## Cu2La2Sn (Cmmm)
HISS results
DOS near EF (about ±0.2 eV): 0.629 states/eV per atom

## Cd3SnTe4 (I-42m)
DFT (LDA) results
effective mass of electrons: 0.23 m_0

## ordered ScZrSi1.5Ge0.5As2 (Fmm2)
DFT-PBEsol results
remark: doubtful: the cell and its end members may not have kept one structure
mixing energy relative to ScZrGe2As2 and ScZrSi2As2 in the P4mm structure: 2.857 meV/atom

## Sc3Ir2Tl (P4/mmm)
DFT-PBEsol results
DOS near EF (about ±0.4 eV): 0.500 states/eV per atom
maximum zone-centre vibrational frequency of the computational cell: 315.4 cm-1

## MgO3Zn2 (I-4m2)
rSCAN results
cell volume per atom: 11.8 Å³/atom

## As2OSSe (P1)
PET-MAD-S 1.6+D3(BJ) (machine-learned potential) results
remark: without LO-TO splitting
highest phonon wavenumber at q = 0 (without LO–TO splitting): 699 cm-1

## CaFI (P4/nmm)
SCAN results
remark: doubtful: it includes the strain energy of another functional's geometry
formation energy: -3.12 eV per atom

## B3V2 (Cmcm), [100] axis strained uniaxially by +3%
DFT-r2SCAN results
maximum first-shell V–neighbour separation r_max: 2.381 Å
mean strain normal to the load axis: -0.503 %